DLPNO-CCSD(T)/CBS//B3LYP-D4 plus ωB97M-V/SMD solvation with no outer waters run on the aqueous equilibrium [Ga(NO3)(H2O)5]²⁺ + NO3⁻ ⇌ [Ga(NO3)2(H2O)4]⁺ + H2O, ligand, in any protonation state: nitrate (remark: the same calculation in ωB97M-V/SMD missed its lab check; the method's mean absolute error on like measurements is 9.5 log units) finished: log10 of the binding constant at 25 °C = 2.6
r2SCAN run on O vacancy holding one H in amorphous In-Ga oxide (In:Ga = 1:5), charge: +1, H–Ga bonds: 1.58 Å and 2.15 Å, nearest O to H: 2.55 Å (remark: a learned potential made the glass; this method's wavenumbers just missed their lab check) finished: highest harmonic wavenumber of H = 1783 cm-1, Bader charge of H = -0.44 e
LC-ωPBE-D3(BJ)/SMD//B3LYP-D4 run on aqueous cleavage of the Al-O bond of [Al(OH)3-OSi(OH)3]⁻ (a cluster model of a silicate of Al) by water, 3 extra explicit H2O, pure water, hydrolysis reaction (remark: this method missed its lab check; includes the metal's uptake of water; the metal may hold too few waters; forms with a further bridge, which can be much lower, were left out) finished: Gibbs energy of the reactant complex relative to the separated reactants (25 °C) = 0.6 kJ/mol, Gibbs energy of the transition state relative to the separated reactants (Al-O breaks and 2 H transfers, 25 °C) = 67.4 kJ/mol, Gibbs energy of the product complex relative to the separated reactants (25 °C) = 18.5 kJ/mol
r2SCAN ΔSCF on r2SCAN+rVV10 geometries run on bare C54-phase TiSi₂(001), C atom (bonded to O and 2 C) of intact adsorbed hexafluoroacetylacetone (enol), at a coverage of 0.64/nm² (remark: not checked against measurements; the thin slab distorts; the surface is metastable, as it has a lower form) finished: core-level C 1s binding-energy shift (relative to C bonded to O and 2 C in gaseous Hhfac, 1.23, 1.43 and 1.54 Å from its heavy neighbours, after adding the adsorbate-free surface's work function) = -4.29 eV, initial-state part of the C 1s shift (relative to C bonded to O and 2 C in gaseous Hhfac, 1.23, 1.43 and 1.54 Å from its heavy neighbours, after adding the adsorbate-free surface's work function) = -1.45 eV, final-state (screening) part of the C 1s shift (relative to C bonded to O and 2 C in gaseous Hhfac, 1.23, 1.43 and 1.54 Å from its heavy neighbours, after adding the adsorbate-free surface's work function) = -2.84 eV
ωB97M-V//ωB97X-D3(BJ) run on gaseous OsH3⁻, anion of: osmium trihydride (remark: a ground state's spin is unsure) finished: ground-state spin multiplicity = 3
r2SCAN run on amorphous In-Ga oxide (In:Ga = 3:1), In atom (neighbours O at 2.07, 2.09, 2.11, 2.13 and 2.36 Å; nearest metal In at 3.26 Å; 1.96 Å from the defect) at an O vacancy holding one H (charge 0; as H on metal; the missing O was bonded to 4 In; nearest metals In at 1.9 Å, In at 2.0 Å, In at 2.4 Å, In at 3.8 Å and In at 3.8 Å) (remark: not checked against measurements; a learned potential made the glass; it may ionize in a larger cell; this method's Ga and In couplings were 30 to 70% too small in two measured radicals; the isotropic part lacks core polarization; this form is never the stable one in HSE06) finished: isotropic ¹¹⁵In hyperfine coupling = 442 MHz, principal ¹¹⁵In hyperfine value (smallest in size) = 423 MHz, principal ¹¹⁵In hyperfine value (middle in size) = 427 MHz, principal ¹¹⁵In hyperfine value (largest in size) = 476 MHz
LAK on r2SCAN geometries run on amorphous InGaZnO₄, O atom (bonded to 2 In, 1 Ga and 1 Zn at 1.88 to 2.41 Å), quenched structure 6, no defects (remark: such values missed their lab check; a learned potential made the glass) finished: quadrupole coupling C_Q of ¹⁷O = 3.29 MHz
r2SCAN+rVV10 run on Si(100)-(2×1) with the dangling bond of each dimer atom saturated by H, band of the Si-H stretch of SiH bonded to three Si (2 modes per cell) at the reacting site before the step Si-H* + HfBr4 → Si-HfBr3* + HBr, simulation cell of 1.2 nm² finished: harmonic wavenumber (intensity-weighted mean) = 2156 cm-1, anharmonic wavenumber (Morse estimate) = 2075 cm-1, harmonic wavenumber with D in place of H = 1551 cm-1